Calculations on C6H16Cu2N2O12 in P-1 (external pressure of 0.5 GPa) with MACE-MPA-0+D3(BJ) (machine-learned potential) yield a lowest zone-center optical phonon frequency (negative if imaginary) of 55.34 cm⁻¹.
With LDA, we obtain for Ti3Pd2PtIn3 in P-62m (+3.6% uniaxial strain along [0001]) a DOS near E_F (about ±0.2 eV) of 0.847 states/eV per atom and a highest spin moment of any atom of 0.000 μ_B.